{"formula": "clean monoclinic HfO2(001) surface", "case": "C atom (in C2H6Al; bonded to 3 H and Al, and to Hf of the surface) of reacted AlMe3 (split into C2H6Al (on Hf and O) and CH3 (on Hf)), coverage 0.95 per nm²", "xc": "r²SCAN ΔSCF on r²SCAN+rVV10 geometries", "remark": "its lab check passed, but had no case like this; the surface is metastable, as it has a lower form; other products may be lower", "core-level C 1s binding energy (from the vacuum level of the adsorbate-free surface, calibrated to one measured line) [eV]": 289.07}
{"formula": "a-Si3N4 slab terminated by NH2 (4.3 nm⁻²) and NH (4.3 nm⁻²)", "case": "RuO4 adsorbed on a full inhibitor layer of methanesulfonic acid (bound by MeSO3H + NH2* → CH3SO3* + NH3; 3.4 per nm²), less one molecule per cell,, 1.16 nm² cell, gas at 10 Pa", "xc": "transition-state theory on optB88-vdW//r²SCAN+rVV10", "remark": "not checked against measurements; one patch of a glass that a learned potential made; the slab has a lower form; with estimated vibrations", "log10 of the equilibrium fractional coverage by the intact molecule, ignoring reactions (250 °C)": -4.6}